transition-state theory on r2SCAN+rVV10 run on bare tungsten(110), reaction [C2H3O2]* + Hf(OiPr)4 → OiPr* + [C2H3O2]Hf(OiPr)3* (Hf(OiPr)4 = tetraisopropoxohafnium) at a full inhibitor layer of acetic acid (bound by AcOH → C2H3O2* + ½ H2; 7.4 per nm²), less one molecule per cell,, 1.48 nm² periodic slab, gas held at 10 Pa (remark: not checked against measurements; from a constrained structure, not a true saddle; with estimated vibrations) finished: log10(A / s⁻¹) for the reaction from the adsorbed state at 250 °C = 10.3, log10(k/s⁻¹) from the adsorbed state at 250 °C = -29.9
transition-state theory on r2SCAN+rVV10 run on bare ruthenium(0001), reaction SiH3(NiPr2) → SiH2(NiPr2)* + H* (SiH3(NiPr2) = (diisopropylamino)silane) at a full inhibitor layer of aniline (bound by aniline → C6H6N* + ½ H2; 1.9 per nm²), 1.57 nm² periodic slab, gas held at 10 Pa (remark: not checked against measurements; with estimated vibrations) finished: log10(A / s⁻¹) for the reaction from the adsorbed state at 250 °C = 13.1, log10(k/s⁻¹) from the adsorbed state at 250 °C = 13.0
transition-state theory on r2SCAN+rVV10 run on a-SiO₂ (4.1 OH/nm²), reaction O-H* + RuO4 → O-RuO3(OH)* at a full inhibitor layer of octylphosphonic acid (bound by OctPO3H2 + OH* → PC8H18O3* + H2O; 4.1 per nm²), less one molecule per cell,, 1.45 nm² periodic slab, gas held at 10 Pa (remark: not checked against measurements; an unconfirmed saddle; one patch of a glass that a learned potential made; the reference layer relaxed to a lower form; the slab has a lower form; with estimated vibrations) finished: log10(A / s⁻¹) for the reaction from the adsorbed state at 250 °C = 11.2, log10(k/s⁻¹) from the adsorbed state at 250 °C = -1.2
transition-state theory on r2SCAN+rVV10 run on NH₂/NH-terminated amorphous Si₃N₄ (4.3 NH₂/nm², 4.3 NH/nm²), reaction [C2F3O2]* + Hf(NMe2)4 → NMe2* + [C2F3O2]Hf(NMe2)3 (Hf(NMe2)4 = tetrakis(dimethylamido)hafnium) at a full inhibitor layer of CF3COOH (bound by CF3COOH + NH2* → C2O2F3* + NH3; 3.4 per nm²), less one molecule per cell,, 1.16 nm² periodic slab, gas held at 10 Pa (remark: not checked against measurements; an unconfirmed saddle; its edge-sharing tetrahedra may be unusually reactive; one patch of a glass that a learned potential made; the slab has a lower form; with estimated vibrations) finished: log10(A / s⁻¹) for the reaction from the adsorbed state at 250 °C = 9.4, log10(k/s⁻¹) from the adsorbed state at 250 °C = -10.6
transition-state theory on r2SCAN+rVV10 run on amorphous HfO2 with 6.7 OH per nm², reaction Hf(NMe2)4 → HfC8H24N4(H)* (in which the surface's O-H bond parts, with what it took from the surface in brackets; Hf(NMe2)4 = tetrakis(dimethylamido)hafnium) at a full inhibitor layer of ethanol (bound by EtOH + OH* → C2H5O* + H2O; 5.9 per nm²), 1.19 nm² cell, gas at 10 Pa (remark: not checked against measurements; one patch of a glass that a learned potential made; with estimated vibrations) finished: log10(A / s⁻¹) for the reaction from the adsorbed state at 250 °C = 9.9, log10(k/s⁻¹) from the adsorbed state at 250 °C = -11.6